* MgZnO$_{2}$ (Pmc2₁) with W replacing 3.12% of the Mg atoms, a dopant density of 6.6×10²⁰ cm⁻³, ordered (non-random) alloy, ordered array of neutral dopants, undoped-host r2SCAN cell, site point group Cs, SOC off: r2SCAN (remark: not checked against measurements; another form is close in energy, and other methods may prefer it) mean energy of the majority-spin W d level in the conduction band relative to the VBM 4.44 eV, bottom of the W d level in the majority-spin channel of the conduction band, relative to the valence band maximum 4.32 eV, majority-spin W d CB resonance, upper edge above E$_{v}$ 4.58 eV, occupancy of the W d level in the conduction band, majority spin 0.0 %, W weight of the majority-spin W d level in the conduction band 63 %
* rutile GeO$_{2}$ (P42/mnm) doped with W on 6.25% of the Ge sites (2.2×10²¹ cm⁻³), neutral dopants in periodic images, cell of undoped host at r2SCAN, D$_{2h}$, no SOC: HSE06 on r2SCAN geometries (remark: not checked against measurements; another form is close in energy, and other methods may prefer it) mean energy of the majority-spin W d level in the conduction band relative to the VBM 5.07 eV, bottom of the W d level in the majority-spin channel of the conduction band, relative to the valence band maximum 5.03 eV, majority-spin W d CB resonance, upper edge above E$_{v}$ 5.12 eV, occupancy of the W d level in the conduction band, majority spin 0.0 %, W weight of the majority-spin W d level in the conduction band 69 %